We ran GGA-PBE on monoclinic AuTeI in P2_1/c and found that its formation energy per atom is -0.14 eV atom⁻¹. When AgMn(PO4)2 in C2/m is calculated with r2SCAN+U, the formation energy per atom is -1.92 eV atom⁻¹.